DFT results

compound  symmetry  case  method  E_vac − EF [eV]
La2Rh3Ir  R-3m  (01-12) surface plane, half a layer of La termination above RhIr  DFT (r2SCAN)  3.26
wurtzite boron arsenide  P63mc  (10-11) surface plane, B termination above As  DFT (r2SCAN)  5.06
Ca3Ni7B2  R-3m  (0001) surface plane, Ca termination above 3 Ni  DFT (r2SCAN)  1.86
Ti3S4  P63/m  (10-10) surface plane, S termination above S and TiS  DFT (r2SCAN)  4.71
ZrMnP  Pnma  (100) surface plane, Zr termination above Mn  DFT (r2SCAN)  3.32
GdMg2  Fd-3m  (111) surface, ending in half a plane of Gd over Mg  DFT (r2SCAN)  3.33
niobium tin carbide MAX phase  P63/mmc  (10-11) surface plane, Nb termination above C  DFT (r2SCAN)  3.57
Sc4Te3Se  Cmmm  (201) surface plane, Sc termination above Sc2Te3Se  DFT (r2SCAN)  3.05
Zr3PdPt2In2Ga  Amm2  (011) surface plane, half a layer of In termination above Pt  DFT (r2SCAN)  4.53
SrAu3Al2  Pnma  (001) surface plane, Sr (out of SrAu) termination above Au (out of SrAu) and 2 Al  DFT (r2SCAN)  2.91
RuAl2  I4/mmm  (101) surface, ending in Al over Ru  DFT (r2SCAN)  4.35
LaMgPtGe2  I-4m2  (103) surface, ending in half a plane of Mg over Ge  DFT (r2SCAN)  3.46
Gd2BiO2  I4/mmm  (001) surface, ending in Gd over 2 O  DFT (r2SCAN)  3.97
Sc2MgZn3  P-3m1  (10-10) surface plane, half a layer of MgZn termination above ScZn  DFT (r2SCAN)  3.91
LaPd5Si2  Immm  (011) surface plane, Pd termination above Si  DFT (r2SCAN)  4.39
Pt5AlP  P4/mmm  (101) surface plane, half a layer of Pt termination above Pt and Pt  DFT (r2SCAN)  4.96
MgPd4Cu3  P4/mmm  (101) surface plane, MgCu termination above 2 Pd  DFT (r2SCAN)  3.82
A15 Nb3Pt  Pm-3n  (100) surface, ending in half a plane of Nb over Nb2Pt  DFT (r2SCAN)  4.11
PrVGe3  P63/mmc  (10-11) surface plane, half a layer of Ge termination above V  DFT (r2SCAN)  4.66
CaRh2Ge2  I4/mmm  (001) surface plane, Ca termination above Ge  DFT (r2SCAN)  2.38
GaSi64  P-43m  (111) surface plane, 16 Si termination above Si  DFT (r2SCAN)  5.00
BaFe2P2  I4/mmm  (101) surface plane, half a layer of Ba termination above Fe  DFT (r2SCAN)  2.43
Zr2Cu2Si2AsP  P4mm  (100) surface plane, ZrCuSiP termination above ZrCuSiAs  DFT (r2SCAN)  4.46
Sr2Au4GaSi3  P-4m2  (001) surface plane, Au termination above GaSi  DFT (r2SCAN)  4.71